An O atom (neighbours Ga at 1.85 Å (which has 4 O), In at 2.06 Å (4 O), In at 2.10 Å (4 O); 2.82 Å from the defect) at an O vacancy holding one H (charge -1; as H on metal; the missing O was bonded to 1 In and 2 Zn; nearest metals In at 1.7 Å, Zn at 1.8 Å, Zn at 1.9 Å, Zn at 2.5 Å and Zn at 3.2 Å) in low-density a-InGaZnO4 (ρ = 5.24 g/cm³) was studied in LAK on r2SCAN geometries (remark: such values missed their lab check; a learned potential made the glass; metals trap two of the electrons, and in HSE06 such forms are almost never as stable as charge +1), where its quadrupole coupling C_Q of ¹⁷O equals 3.95 MHz and its field-gradient asymmetry η equals 0.23.